DFT results

| compound | space group | case | functional | remark | result |
|---|---|---|---|---|---|
| LaReIn₅ | P4/mmm | - | DFT-LDA | - | average volume per atom 23.3 Å^3/atom |
| TaPd | R3̄m | - | r²SCAN | - | formation energy per atom -0.11 eV per atom |
| W3MoO12 | I4mm | -1.2% uniaxial strain along [100] | HSE | - | calculated band gap 1.48 eV |
| SrO₄ | P2/m | - | BEEF-vdW | doubtful: a missing or small moment may come from starting with too little spin, or none | formation energy per atom -1.06 eV per atom |
| Pt10AlGaAs2 | I4/mmm | - | HSEsol | - | electronic DOS in a window of about ±0.4 eV centered on the Fermi energy 0.119 states/eV per atom; Hill shear modulus 84.18 GPa; VRH Young's modulus 226.5 GPa; second-order elastic constant C11 397.6 GPa; second-order elastic constant C12 142.2 GPa; second-order elastic constant C13 198.7 GPa |
| Sb₃AsS₃ | R3̄m | - | OFR2 | - | electronic DOS in a window of about ±0.4 eV centered on the Fermi energy 0.098 states/eV per atom |
| LaFe₂Ge | P6₃/mmc | - | MACE-MPA-0 (machine-learned potential) | - | average volume per atom 19.2 Å^3/atom |
| CdHg₃STe₃ | Amm2 | +1% isotropic strain within the (001) plane | Stillinger-Weber (force field) | - | average volume per atom 31.6 Å^3/atom |
| VS₃ | Cmcm | - | MACE-MPA-0 (machine-learned potential) | not the ground state; doubtful: it includes the strain energy of another functional's geometry | formation energy per atom -0.58 eV per atom |
| PdNiCuSn | Pmmm | [001]–[010] shear strain: +2.4% | MACE-MPA-0 (machine-learned potential) | - | strain-induced change in total energy 1.522 meV/atom; shear stress τ 1.400 GPa |
| In3Ga4P6As | R3m | +2% biaxial strain in the (0001) plane | GGA-PBEsol | - | effective mass of electrons 0.07 m0 |
| Ce2SeH4 | R-3m | - | HSE | - | maximum local spin moment 0.967 μB |